Simulation summary

When CdCaAsI (#25) (at a pressure of 1 GPa) is calculated with HSE06@PBE, the computed E_gap is 1.69 eV. We ran r2SCAN meta-GGA on RbLaS2 (R-3m) (+1.2% biaxial strain in the (10-10) plane) and found that its static k value is 12.2. We ran r²SCAN+rVV10 on MgTi (#166) (remark: doubtful) and found that its near-Fermi-level density of states (DOS, window half-width ≈ 0.2 eV) is 0.676 states/eV per atom. When SnSrS3 (#62) (uniaxial [100] strain of +1.5%) is calculated with MACE-MPA-0 (machine-learned potential), the strain energy is 0.408 meV per atom and the σ_uniaxial (tensile > 0) is 0.354 GPa.